{"formula": "Sr3P4", "sg": "Fdd2", "xc": "r²SCAN", "r2SCAN-BTE phonon thermal conductivity at 300 K, maximised over all directions [W m-1 K-1]": 2.58}
{"formula": "Ca4Bi2O9", "sg": "P-3c1", "xc": "r2SCAN+rVV10", "mass density [g cm⁻³]": 5.59, "E_compound − E_competing phases [meV atom⁻¹]": 14, "cohesive energy (E_coh) [eV/atom]": 4.95}
{"formula": "CrSI", "sg": "Pmmn", "xc": "r2SCAN+rVV10", "remark": "the magnetic order is undecided", "max. atomic moment [μ_B]": 2.80, "saturation magnetization [T]": 0.46, "energy gain of the FM state over the most stable alternative spin configuration [meV per magnetic atom]": 0.0}
{"formula": "Rh2IrTe6", "sg": "C2/m", "xc": "r²SCAN", "ratio of the two largest principal plasma energies (smaller/larger)": 0.99, "total solar absorptance of a smooth, flat surface [%]": 48, "T_vis (daylight, 10 nm thick film) [%]": 18, "plasmonic FOM (−Re ε/Im ε) at 633 nm": 0.00, "optical reflectivity at a wavelength of 633 nm [%]": 53, "633 nm reflectivity contrast between light polarizations [points]": 6}